Calculated properties

Formula	Symmetry	System	Theory	Remark	Result
the reaction CH3CH(CH3)OH* → CH3C(CH3)OH* + H* on Ir(111) precovered with 11.6 F per nm²	-	1.03 nm² cell	rev-vdW-DF2	this method missed its lab check on clean surfaces' barriers; the barrier may be too low, as DFT didn't follow the whole path; any barrier to entering the layer is left out	transition-state level on the energy profile, with the gas-phase reactant as zero -1.69 eV
amorphous InGaZnO4 of low density (5.53 g/cm³)	-	In atom (bonded to 5 O; 3.82 Å from the defect) at an O vacancy (charge +2; the missing O was bonded to 2 In and 2 Ga; nearest metals In at 2.3 Å, Ga at 2.5 Å, In at 2.6 Å, Ga at 3.0 Å and Ga at 3.3 Å)	r2SCAN meta-GGA	not checked against measurements; a learned potential made the glass; without the cell's charged background, about 0.2 eV higher per unit of positive charge; with the core hole its sign may differ	In 1s XPS binding energy shift (initial-state approximation) referenced to the mean of all In sites in the defect-free film 0.01 eV; initial-state indium 1s core-electron binding energy minus that of the same atom without the defect 0.05 eV
near-interface Si vacancy in a pseudomorphic Si$_{0.5}$Ge$_{0.5}$/Si(001) heterostructure	-	0.7 Å into the Si0.5Ge0.5 from interface 1, at a site bonded to 2 Ge + 2 Si	HSE06 hybrid DFT	one site in one model; this method missed its lab check	-1/-2 trap level above the silicon valence band edge 1.06 eV; separation of the Si conduction-band bottom from the -1/-2 charge-state transition level, E$_{CBM}$ − ε 0.07 eV
alpha-Al$_{2}$O$_{3}$	R$\bar{3}$c	C$_\text{Al}$-V$_\text{Al}$, charge -1, spin 1/2, about C1 symmetry, nucleus: Al with 6 O at 1.84 to 1.98 Å, 1.87 Å from the atom with the most spin	DD-PBE0 on HSE06 geometries	the isotropic part lacks core polarization	a$_{iso}$(²⁷Al) -19.6 MHz; axial hyperfine coupling constant b of ²⁷Al with A∥ = a + 2b 1.45 MHz
Si–N bond cleavage in Si(NH$_{2}$)$_{2}$(OH)-NH$_{2}$ (silicon nitride cluster model) via acid hydrolysis with aqueous H$_{3}$O⁺	-	3 further explicit waters, etchant at 1 mol/L, associative path	LC-ωPBE-D3(BJ)/SMD//B3LYP-D4	this method missed its lab check; ωB97M-V's Si-N barriers are far below those from measured etch rates	largest free energy barrier at 25 °C measured from the reactants or any preceding minimum 38.7 kJ/mol; log₁₀(k$_{TST}$/s⁻¹) per bond (25 °C, [etchant] = 1 M) 6.0
ZB AlN containing silicon dopants on 6.25% of cation sites and compensating cation vacancies at a site fraction of 2.08%	-	stress-free, one quasi-random Al44Si3N48 cell	DFT-LDA	not checked against measurements	cell parameter a 4.331 Å
one Co atom on free-standing monolayer h-BN with a single B vacancy whose 3 rim atoms are replaced by O	-	-	RPBE on r2SCAN+rVV10 geometries	not checked against measurements; assumes that the spin changes freely	activation energy for penetration of the sheet from the site where it lands 1.45 eV
HfCl$_{4}$ on clean 4H-SiC(11$\bar{2}$0)	-	coverage 0.93 per nm², intact	RPA@PBEsol//r2SCAN+rVV10	not checked against measurements	energy of adsorption, negative when adsorption is favorable -2.83 eV
non-crystalline In–Ga–Zn oxide with [In]:[Ga]:[Zn] = 10:1:1	-	O atom (bonded to 4 In; 3.03 Å from the defect) at an O vacancy holding one H (charge +1; as H on metal; the missing O was bonded to 3 In; nearest metals In at 1.8 Å, In at 2.2 Å, In at 2.3 Å, In at 3.2 Å and In at 3.6 Å)	LAK on r2SCAN geometries	such values missed their lab check; a learned potential made the glass	C_Q(¹⁷O) -1.25 MHz
the gas-phase dissociative ionization e⁻ + HMe-amd → CH3NCCH3 + NHMe⁺ (rearranged) + 2 e⁻	-	parent molecule: N,N'-dimethylacetamidine	CCSD(T)//ωB97X-D3(BJ)	-	minimum energy thermochemically required for the reaction at 0 K 9.84 eV
the gas-phase reaction SeH(NiPr2) → SeH(NHiPr) + propene	-	-	ωB97M-V//PBE0-D3(BJ)	not checked against measurements	one-step enthalpy of the transition state relative to the reactants at 298 K 273.4 kJ/mol; one-step activation free energy at 298 K and 1 bar 273 kJ/mol; one-step activation free energy at 500 K and 1 bar 272 kJ/mol; one-step activation free energy at 700 K and 1 bar 271 kJ/mol
clean Ru(0001) surface	-	band of the C-H stretch of CH2 bonded to C and three Ru (the lower in wavenumber of 2 such; one mode per cell) at the reacting site before the step Et* + H* → C2H6 (earlier: C2H6 dissociates at a bond to H), 1.0 nm² cell	GGA-PBEsol	-	average length of the stretching bonds 1.193 Å
gas-phase dissociation NEt⁺ (rearranged) → CH3CHN⁺ (rearranged) + H	-	parent molecule: ethylnitrene	ωB97M-V//ωB97X-D3(BJ)	not checked against measurements	ΔE$_{diss}$(0 K) 0.81 eV
ZrHg$_{3}$	Pm$\bar{3}$m	r2SCAN structure	HSE06 + Boltzmann transport with a constant mean free path	not checked against measurements; the lattice has imaginary phonons at 295 K in one or more functionals	three-axis average of the transverse orbital MR at a field-mean free path product of 100 T nm 2.2 %; three-axis average of the transverse orbital MR at a field-mean free path product of 1000 T nm 39 %; three-axis-averaged longitudinal orbital magnetoresistance at Bλ = 100 T·nm 0.39 %; three-axis-averaged longitudinal orbital magnetoresistance at Bλ = 1000 T·nm 6.9 %
surface reaction MoHO$_{2}$Br(ads) + H(ads) → MoO$_{2}$Br(ads) + H$_{2}$(ads) on Mo(110)	-	-	harmonic transition-state theory on optB88-vdW//rev-vdW-DF2	the same calculation in rev-vdW-DF2 missed its lab check on barriers	log10 of the forward reaction rate per site in s⁻¹ at unit coverages and 200 °C 1.4; log10 of the forward reaction rate per site in s⁻¹ at unit coverages and 300 °C 3.6; log10 of the forward reaction rate per site in s⁻¹ at unit coverages and 400 °C 5.2; common logarithm of the rate constant of the back reaction in s⁻¹ per site, at 300 °C and unit coverages 9.7
product complex for the gas-phase ligand-exchange reaction MoF$_{5}$ + Al(CH$_{3}$)$_{3}$ → Mo(CH$_{3}$)F$_{4}$ + Al(CH$_{3}$)$_{2}$F	-	doublet	ωB97M-V//ωB97X-D3(BJ) (ωB97X-V for some structures)	not checked against measurements	enthalpy change from the free reactants at 298 K -241.4 kJ/mol